DFT results

terbium thiophosphate in I4₁/acd by r2SCAN meta-GGA → 5d orbital population per Tb atom (occupied states) 1.7, 3p orbital population per P atom (occupied states) 2.8, 3p orbital population per S atom (occupied states) 4.6, occupied S 3p band centre relative to the VBM -2.29 eV
V₃Si₂ in P4/mbm by r2SCAN meta-GGA → atomic volume 13.1 A^3/atom
Hf3ZrPt4 in Pm by r2SCAN meta-GGA → average net Bader charge per Hf atom 1.84 e, average net Bader charge per Zr atom 1.79 e, average net Bader charge per Pt atom -1.83 e
Ni₁₄AlGe in P4/mmm by r2SCAN meta-GGA → magnetic moment per atom 0.50 μ_B/atom
Y₃Ru₂ in P6₃/m by r2SCAN meta-GGA → ρλ product along the least favorable axis 57.5 ×10⁻¹⁶ Ω m²
SrAg₂Au₃ in P6/mmm by r2SCAN meta-GGA → optical dielectric constant (real part, 633 nm) -13, dielectric loss factor ε″ at 633 nm wavelength 7.4
SrCu₂Bi₂ in P2₁/m by r²SCAN+rVV10 → heat of formation -0.33 eV/atom
Er₃Pd₇P₄ in C2/m by r2SCAN meta-GGA → absorptive part ε2 of the interband dielectric function averaged from 800 to 2500 nm 26
LaYGa2 in Amm2 by r2SCAN meta-GGA → Fermi-level density of states 0.60 per eV per atom
Na₂BaCuV₂O₈ in C2/c by r²SCAN+U → vanadium electric field gradient (Vzz) 1.28 ×10²¹ V/m², vanadium electric field gradient (EFG) asymmetry parameter 0.93, modulus of the vanadium nuclear quadrupole coupling e²Qq/h 1.61 MHz, max. NQR freq. (V) 0.313 MHz
Li₂MnPuSe₄ in P2/m by r2SCAN meta-GGA → saturation magnetic polarisation Js 0.60 T, spin polarization at EF 100 %
Ag₆InBi in P-6m2 by r2SCAN meta-GGA → N(EF) including spin-orbit coupling 0.28 per eV per atom
Hf₃V₄P₄ in Immm by r2SCAN meta-GGA → lightness in the CIE L*a*b* color space 78, CIELAB red-green coordinate a* -1, b* coordinate in CIELAB colour space 4, C* (CIELAB color) 4
barium titanate in P6₃/mmc by r2SCAN meta-GGA → bulk modulus B0 133 GPa; vs experimental value: BaTiO3 (tetragonal, P4mm): bulk modulus 162.8 GPa (single crystal, 298 K, Reuss value from single-crystal elastic constants)
Na4LiCoF8 in Cmmm by HSE06 hybrid DFT → maximum absolute local magnetic moment on Co (atomic-sphere integration) 3.20 μ_B, maximum absolute local magnetic moment on F (atomic-sphere integration) 0.11 μ_B
Cs4RbNaBi2 in P-6m2 by r²SCAN+rVV10 → energy spacing of the two uppermost valence bands 0.16 eV
RbAgC2 in P4/mmm by HSE06 hybrid DFT → calculated smallest valence-to-conduction band separation at the same k-point 3.76 eV, calculated band-gap energy (incl. SOC) 3.52 eV
Cs₂NbF₆ in P-3m1 by r2SCAN meta-GGA → elastic stiffness C11 43.5 GPa, elastic stiffness C12 21.1 GPa, elastic stiffness C13 18.4 GPa, elastic stiffness C33 33.7 GPa, elastic stiffness C44 14.7 GPa, elastic stiffness C14 -2.5 GPa
Ti₃Au₂Ga in P4/mmm by r2SCAN meta-GGA → Fermi-level density of states 0.56 per eV per atom
Y5Au4Ga in P4/mmm by r2SCAN meta-GGA → 400–700 nm absorption cross section per volume of a sphere in water in the small-particle limit 25 μm²/μm³, 700–1350 nm absorption cross section per volume of a sphere in water in the small-particle limit 7.1 μm²/μm³
Sc₅Co₂Sb in I4/mcm by r²SCAN + spin-orbit coupling → anisotropy constant K 0.10 MJ/m³, magnetic anisotropy energy (MAE) 0.050 meV per magnetic atom
YHf₅ in P-62m by r2SCAN meta-GGA → shear modulus 55.0 GPa, tensile modulus 138 GPa, ν 0.25, crystal density 11.5 g cm⁻³, bulk modulus (K) 92.8 GPa, universal anisotropic index 0.00
Ca₂CuAu in Amm2 by r2SCAN meta-GGA → atomic volume 24.5 A^3/atom
NaSr₃NbO₆ in R-3c by r2SCAN meta-GGA → sodium electric field gradient (Vzz) -1.52 ×10²¹ V/m², sodium electric field gradient (EFG) asymmetry parameter 0.00, modulus of the sodium nuclear quadrupole coupling e²Qq/h 3.83 MHz, max. NQR freq. (Na) 1.92 MHz, strontium electric field gradient (Vzz) -5.55 ×10²¹ V/m², strontium electric field gradient (EFG) asymmetry parameter 0.05